| Crystal | Case | Functional | Remark | Nuclear quadrupole coupling constant C_Q of ¹⁷O [MHz] |
|---|---|---|---|---|
| a-InGaZnO<sub>4</sub> | O atom (bonded to 1 In, 1 Ga and 1 Zn; 3.04 Å from the defect) at interstitial H (charge -1; as a hydroxyl; nearest metals Zn at 2.3 Å, Ga at 2.5 Å, Zn at 2.8 Å, Ga at 2.9 Å and Ga at 3.2 Å) | LAK on r2SCAN geometries | such values missed their lab check; a learned potential made the glass; it may ionize in a larger cell; metals trap two of the electrons, and in HSE06 such forms are almost never as stable as charge +1; includes a lasting rearrangement of the glass | 5.01 |